crystal; space group; case; theory; remark; E_surf [J/m^2]
Pd3Ni7; C2/m; (110) surface, 10.4 Å film; HSE; doubtful: it includes the strain energy of another functional's geometry; 1.5
SnTaTi; I4/mmm; (001) slab, 14.6 Å film; r2SCAN+SOC; doubtful: it includes the strain energy of another functional's geometry; 0.9
Ag2Cu3; P4/mmm; (100) surface, 9.7 Å film; HSE; doubtful: it includes the strain energy of another functional's geometry; 1.1
Ba3Ge4; Immm; (010) surface, 10.0 Å film; HISS; doubtful: it includes the strain energy of another functional's geometry; 0.8
AuBiIn₂Sn; P3m1; (112̄0) slab, 9.0 Å film; r2SCAN+SOC; doubtful: it includes the strain energy of another functional's geometry; 0.5
Cu₃In; P6₃/mmc; (0001) slab, 8.6 Å film; r²SCAN; -; 1.1
SrMoO4; P21/c; (001) surface, 10.5 Å film; GGA-PBEsol; doubtful: the cell isn't fully relaxed; 0.3
CoMn₄Ti₅; P4/mmm; (110) slab, 4.2 Å film; SevenNet-l3i5 (machine-learned potential); -; 2.1
Mg₃Pt₂Rh; P3̄m1; (101̄0) slab, 3.8 Å film; GGA-PBEsol; -; 1.8
NSc₆Sn₂; Fm3̄m; (111) slab, 5.1 Å film; GGA-PBEsol; -; 1.3
AgPt₅Zn₆; Cmmm; (010) slab, 12.0 Å film; GGA-PBEsol; -; 1.8
CSi₄; R3̄m; (112̄0) slab, 5.2 Å film; vdW-DF3-opt2; doubtful: it includes the strain energy of another functional's geometry; 1.1